Calculated properties

Ge2SeTe in Pmn21; r2SCAN+rVV10; volume: 26.1 Å^3/atom